Simulation summary

Formula & Symmetry & Case & Functional & Remark & Formation energy per atom [eV/atom] \\
\hline
NiCu$_6$ & Fmmm & - & DFT-HSE06 & doubtful: the cells may differ in a second way, such as a distortion that only some of them made, so their differences needn't come from the stated change & 0.08 \\
HfWCSi & R3m & - & DFT-PBEsol & - & -0.37 \\
La2Lu2SiGeO & Cmmm & - & DFT-PBEsol & - & -1.43 \\
PtPdSi$_4$ & R$\bar{3}$m & - & optB88-vdW & doubtful: it includes the strain energy of another functional's geometry & -0.20 \\
Pt2Re2Se5Te3 & P3m1 & - & rev-vdW-DF2 & - & 0.04 \\
Au$_2$Pt$_7$ & P$\bar{3}$1m & - & DFT-PBEsol & - & 0.04 \\
Zr2Br5Cl & Amm2 & - & DFT-PBEsol & doubtful: it includes the strain energy of another functional's geometry & -1.64 \\
ordered HfSn$_{0.5}$Ge$_{0.5}$O$_4$ & Cmmm & - & vdW-DF & - & -2.61 \\
Zr$_4$N & Cmce & - & DFT-PBEsol & - & -0.84 \\
CuPt$_2$AgAl$_4$ & Pmmm & - & DFT-PBEsol & - & -0.54 \\
ZnInPTe & R3m & - & PET-OMAD-S (machine-learned potential) & - & -0.30 \\
Fe$_3$CoPdNi & P4mm & - & PET-OMat-S (machine-learned potential) & - & 0.02 \\
Sc5Ir4Pd & P4/mmm & - & MACE-MPA-0 (machine-learned potential) & - & -1.00 \\
paraelectric PbBi$_2$Ta$_2$O$_9$ & - & - & DFT (LDA) & doubtful: it includes the strain energy of another functional's geometry & -2.45 \\
Mn2NiSn3 & Cmmm & - & DFT-r2SCAN & - & -0.06 \\
Pb4SSeTe2 & Imma & Imma order with 62% unlike pairs & PET-OMat-S (machine-learned potential) & - & -0.44 \\